formula  symmetry  functional  CIELAB lightness L*  colour parameter a*  color parameter b*  colour coordinate C* (CIELAB)
tetragonal Au5InGe  P4/mmm, #123  r2SCAN  87  1  6  6
tetragonal HfZr3Cu2  P4/mmm, #123  r2SCAN  80  -1  9  9